DFT results

Within r2SCAN meta-GGA, Zn incorporated on the Mg sublattice (Zn<sub>Mg</sub>) in MgHf<sub>2</sub>Zr (P4mm) (1/9 substitution) is found to have a mean density of states in a window of roughly ±0.4 eV centred on E<sub>F</sub> of 0.877 states/eV per atom. Within PBEsol+D3, the (001) surface of CsHg2GaTe4 (I222) (18.9 Å film) is found to have an E<sub>vac</sub> − E<sub>VBM</sub> of 5.24 eV. A neutral vacant H site (Va<sub>H</sub>) in Li<sub>4</sub>HF<sub>3</sub> (Pm-3m) (32-atom supercell) was studied in r2SCAN meta-GGA, where its total spin moment per cell equals 1 μ_B and its maximum local spin moment equals 0.011 μ_B. Within PET-MAD-S 1.6+D3(BJ) (machine-learned potential), Sb4STe5 (C2/m) is found to have a cell volume per atom of 31.5 Å³ per atom. Within HSE06 hybrid DFT, Se incorporated on the S sublattice (Se<sub>S</sub>) in CsCuS (Cmcm) (1/12 substitution) is found to have a unit cell dimension a of 5.379 Å, a lattice constant b of 14.99 Å, a unit cell dimension c of 5.204 Å, a mean dopant–neighbour distance over the 2 closest atoms of 2.277 Å and an atomic volume change ΔΩ/Ω<sub>0</sub> of 0.777 %. Within HSE06 hybrid DFT, Ga incorporated on the Si sublattice (Ga<sub>Si</sub>) in MgCu<sub>2</sub>SiS<sub>2</sub>Se<sub>2</sub> (Fmm2) (1/4 substitution) is found to have a computed energy gap between occupied and unoccupied states of 0.000 eV. Within MS0, Te substituting for P (next to 6 Ru and 3 Ti) in TiRuP (P31m) (1 in 9) is found to have a mean density of states in a window of roughly ±0.4 eV centred on E<sub>F</sub> of 0.549 states/eV per atom. Li incorporated on the Pd sublattice (Li<sub>Pd</sub>) in Y<sub>3</sub>PdAg<sub>2</sub> (P-3m1) (1/6 substitution) was studied in HSE06 hybrid DFT, where its energy of substitution equals 1.98 eV. CuSnSbSe<sub>3</sub> (P2<sub>1</sub>/m) was studied in r2SCAN meta-GGA, where its orientationally averaged effective hole mass (harmonic average) equals 0.256 m₀. A (10-10)-oriented slab of BaCu<sub>2</sub>Al (approximately 7 Å thick, indexed in the unit cell of the ordered structure) was studied in HSE06 hybrid DFT, where its mean density of states in a window of roughly ±0.2 eV centred on E<sub>F</sub> equals 0.442 states/eV per atom. W incorporated on the Zr sublattice (W<sub>Zr</sub>) in ZrNi<sub>2</sub>Al<sub>5</sub> (I4/mmm) (1/5 substitution) was studied in DFT (PBEsol), where its mean density of states in a window of roughly ±0.4 eV centred on E<sub>F</sub> equals 0.296 states/eV per atom. the (110) Sr<sub>3</sub>Ca<sub>4</sub>Zn surface (P4/mmm) (11.0 Å thick) was studied in r2SCAN meta-GGA, where its mean nearest-neighbour distance equals 3.650 Å, its distance between the top and bottom atomic planes of the slab equals 8.997 Å and its smallest interatomic separation equals 3.080 Å. Co<sub>3</sub>Ni<sub>2</sub>AgAl<sub>15</sub> (Cm) was studied in r2SCAN meta-GGA (remark: doubtful: it includes the strain energy of another functional's geometry), where its formation energy from the elements equals -0.15 eV atom⁻¹. Within SevenNet-l3i5+D3(BJ) (machine-learned potential), a neutral Gd-on-Sr antisite defect (Gd<sub>Sr</sub>) in double perovskite Sr<sub>2</sub>GdRuO<sub>6</sub> (supercell size: 40 atoms, reference: pure elements) (remark: not the ground state) is found to have a defect formation energy of -1.56 eV. the (100) CaNi<sub>2</sub>O<sub>5</sub> surface (Pmmn) (3.6 Å thick) was studied in vdW-DF2 (remark: doubtful: it includes the strain energy of another functional's geometry), where its E<sub>surf</sub> equals 0.61 J/m2. ordered Ge<sub>0.375</sub>Sn<sub>0.5</sub>Si<sub>0.125</sub> (I-42m) was studied in GFN1-xTB (tight binding), where its ΔE<sub>mix</sub> vs. I-42m Ge<sub>3</sub>Si<sub>5</sub> and I-42m Ge<sub>3</sub>Sn<sub>5</sub> equals 41.11 meV per atom. Within r2SCAN+D3(BJ), Y incorporated on the Mo sublattice (Y<sub>Mo</sub>) in 2H-molybdenum diselenide (1/8 substitution) is found to have an energy of substitution of 0.34 eV. Within HISS, the (100) ordered BaS<sub>0.2</sub>Se<sub>0.8</sub> surface (Immm) (4.6 Å thick) is found to have a computed band gap E<sub>g</sub> of 3.47 eV. the (100) Sr<sub>5</sub>N<sub>2</sub>Se<sub>2</sub> surface (C2/m) (11.5 Å thick) was studied in HSE06 hybrid DFT, where its computed E<sub>g</sub> (direct) equals 1.723 eV. the (11-20) CoAg<sub>2</sub>Al<sub>2</sub> surface (R3m) (5.6 Å thick) was studied in HSE06 hybrid DFT (remark: doubtful: it includes the strain energy of another functional's geometry), where its E<sub>surf</sub> equals 1.01 J/m2. Ga substituting for Zn (site 3 of 3) in CdZn5Te6 (R3) (1 in 20) was studied in r2SCAN meta-GGA (remark: doubtful: the moment doesn't fit the electron count, so bands are partly filled on this k-mesh), where its total spin moment per cell equals 0.750 μ_B and its maximum local spin moment equals 0.186 μ_B. Within r2SCAN meta-GGA, ordered In<sub>0.4</sub>Ga<sub>0.4</sub>Al<sub>0.2</sub>P<sub>0.8</sub>Sb<sub>0.2</sub> (Pm) is found to have a cell volume per atom of 24.0 Å³ per atom. Sb incorporated on the Au sublattice (Sb<sub>Au</sub>) in auricupride (AuCu<sub>3</sub>) (1/8 substitution) was studied in GAM (remark: doubtful: it includes the strain energy of another functional's geometry), where its energy of substitution equals -0.23 eV. the (100) V<sub>3</sub>P surface (I-4) (11.6 Å thick) was studied in HSE06 hybrid DFT, where its computed band gap E<sub>g</sub> equals 0.00 eV. Cd3ZnSSe3 (Pm) was studied in r2SCAN meta-GGA, where its unit cell dimension a equals 6.891 Å, its lattice constant b equals 4.170 Å and its unit cell dimension c equals 7.320 Å. Within r2SCAN+rVV10, Co incorporated on the Mn sublattice (Co<sub>Mn</sub>) in La<sub>2</sub>MnAuN (P4/mmm) (x_Co = 16.7%) is found to have a mean density of states in a window of roughly ±0.4 eV centred on E<sub>F</sub> of 0.622 states/eV per atom, a near-E<sub>F</sub> spin polarization of -3.15 %, a total spin moment per cell of 18.82 μ_B and a maximum local spin moment of 3.395 μ_B. MnFe<sub>3</sub>B<sub>4</sub> (Pc) was studied in MACE-MPA-0 (machine-learned potential), where its G<sub>H</sub> equals 180.7 GPa, its modulus of elasticity (Hill average) equals 426.3 GPa, its ω<sub>max</sub>(Γ) of the simulation cell equals 743.7 1/cm, its ΔE<sub>mix</sub> vs. I41/amd MnB and I41/amd FeB equals 9.216 meV per atom, its Hill-averaged Poisson ratio equals 0.179 and its longitudinal wave velocity of the polycrystalline aggregate equals 8.060 km/s. Within HSEsol, Cu substituting for Co in ZrCoZn4 (Pmma) (12.5% Cu) is found to have a mean density of states in a window of roughly ±0.4 eV centred on E<sub>F</sub> of 0.344 states/eV per atom. Within DFT (PBEsol), the (010) ScIrO<sub>4</sub> surface (P2<sub>1</sub>/c) (7.6 Å thick) is found to have a work function Φ of 5.98 eV. Within r2SCAN meta-GGA, ordered PtS<sub>0.5</sub>Se<sub>0.75</sub>Te<sub>0.75</sub> (Pm) (remark: doubtful: it includes the strain energy of another functional's geometry) is found to have a formation energy from the elements of -0.41 eV atom⁻¹. Sr<sub>3</sub>SeTe<sub>2</sub> (P-3m1) was studied in HSE06 hybrid DFT, where its computed maximum gap around the Fermi energy equals 2.507 eV and its computed energy gap between occupied and unoccupied states equals 2.507 eV. Within r2SCAN meta-GGA, Li incorporated on the Si sublattice (Li<sub>Si</sub>) in gamma-nickel orthosilicate (1/4 substitution) is found to have an energy of substitution of 5.48 eV.